Simulation summary

r2SCAN+rVV10 gives příbramite (CuSbSe2) (space group Pnma) a hole DOS effective mass of 3.1 m₀, a hole effective density of states (Nv) at 300 K of 1.4e+20 cm⁻³ and a valence-band separation Ev1 − Ev2 of 0.00 eV.
r2SCAN+rVV10 gives Ba2BeAs2 (space group Ibam) a nearest-neighbour Be–As distance of 2.42 Å and a nearest-neighbour Ba–Be distance of 3.18 Å.